First-principles data

* cubic tricobalt tetraselenide: MACE-MPA-0 (machine-learned potential) compression modulus 100 GPa
* WTiSi4 (space group F222, orthorhombic): MACE-MPA-0 (machine-learned potential) compression modulus 215 GPa
* ordered In0.5Sc0.5N (space group P3m1, trigonal): DFT-LDA compression modulus 148 GPa
* ordered Sn0.625Si0.375 (space group P3m1, trigonal): GFN1-xTB (tight binding) compression modulus 51 GPa
* TaSiC2 (space group P63mc, hexagonal): SevenNet-l3i5 (machine-learned potential) compression modulus 199 GPa
* cubic tungsten(VI) oxide: AM05 compression modulus 245 GPa [expt.: WO3 (P21/c): bulk modulus 27 GPa]
* AlGa2YN4 (space group Pm, monoclinic): PET-OMat-S (machine-learned potential) compression modulus 145 GPa
* NiPtCu2 (space group R3m, rhombohedral): EAM (force field) compression modulus 142 GPa